Computed values

GaZn₂AuLa in F222; SevenNet-0 (machine-learned potential); average volume per atom 20.4 Å³ per atom